DFT results

[derived from the RPA on formation and cohesion (on r²SCAN's orbitals)] Nb₂CS MAX phase: mass-specific heat of formation −ΔH_f/m from the RPA = 1.597 kJ/g
[PBEsol+DMFT at 600 K with a fixed double counting] TiTa2C3 [Immm], double counting: fixed, bands: pbesol, kelvin: 600: relative DMFT spectral weight of the magnetic ions at the poorer gap edge (taken as 0 for no gap or a gap set by a wide band) = 0.00 %
[the RPA on formation and cohesion (on r²SCAN's orbitals)] hexagonal LaZnGa [P6₃/mmc, no. 194]: RPA formation energy = -0.561 eV/atom
[r²SCAN] orthorhombic NaNpO₄ [Cmmm, no. 65], (010) surface: surface energy per unit area = 0.21 J/m^2